DFT results

PET-OMAD-S (machine-learned potential) run on Ti2V2Si2C (space group No. 8), at 6 GPa finished: cell volume per atom = 12.5 Å³/atom